Computed values

We ran SOGGA11-X on ordered HgS0.5Te0.5 (space group P-4m2) ((001) biaxial strain, ε = +2%) and found that its calculated lowest direct bandgap is 1.440 eV, its energy difference ΔE with respect to the unstrained lattice is 3.629 meV/atom and its half-trace of the in-plane stress tensor (compression negative) is 0.989 GPa. We ran CAM-B3LYP on Zr2PtNiGe2 (zirconium platinum nickel germanide) (space group R3m) and found that its calculated lowest direct bandgap is 4.160 eV, its modulus of rigidity (Hill average) is 83.06 GPa, its E_VRH is 212.3 GPa, its single-crystal elastic constant C11 is 273.0 GPa, its single-crystal elastic constant C12 is 107.2 GPa and its single-crystal elastic constant C13 is 96.11 GPa. We ran HSE on AgPbSeI (space group R3m) (fixed NaPbSeI cell) and found that its calculated lowest direct bandgap is 2.307 eV. When LiCa4B3N6 (space group Im-3m) is calculated with r2SCAN0, the calculated lowest direct bandgap is 5.222 eV. We ran AM05 on GaAl3BAs5 (space group R3m) ((0001) biaxial strain, ε = -1.5%) and found that its calculated lowest direct bandgap is 0.312 eV. We ran HSE on NiPdAg2O4 (nickel palladium silver oxide) (space group P2/m) (+2% biaxial (001) strain at constant perpendicular cell length) and found that its calculated lowest direct bandgap is 1.589 eV. We ran optPBE-vdW on arsenic triselenide (space group R-3m) and found that its calculated lowest direct bandgap is 0.404 eV. In experiments on As2Se3 (phase not stated), the smallest direct gap is 2.2 eV (single crystal, optical absorption and photoconduction). When GaBr2I (space group C2/m) (P = 4 GPa) is calculated with B3LYP, the calculated lowest direct bandgap is 4.073 eV. We ran MGGAC on PbCd2S3 (lead cadmium sulfide) (space group Imm2) ([001] axis strained by +4.5%, remaining dimensions unchanged) and found that its calculated lowest direct bandgap is 2.349 eV. When MgHgS2 (space group R-3m) is calculated with r2SCAN+D3(BJ), the calculated lowest direct bandgap is 2.300 eV. When Au2GeS3 (space group Cc) is calculated with HSE, the calculated lowest direct bandgap is 1.719 eV. We ran GGA-PBEsol on yttrium orthoaluminate (space group Imma) ([100] axis strained uniaxially by -2%) and found that its calculated lowest direct bandgap is 4.370 eV.